Calculated properties

Calculations on Pb₆S₂TeSe₃ (Amm2) with optB86b-vdW (remark: doubtful: the cell and its end members may not have kept one structure) yield an enthalpy of mixing ΔH_mix from the I4/mmm end members Pb₃SSe₂ and Pb₃STe₂ of 13.45 meV atom⁻¹.

With TPSS, we obtain for Pb₆S₂Te₃Se (Amm2) (remark: doubtful: it includes the strain energy of another functional's geometry) an enthalpy of mixing ΔH_mix from the I4/mmm end members Pb₃SSe₂ and Pb₃STe₂ of 13.58 meV atom⁻¹.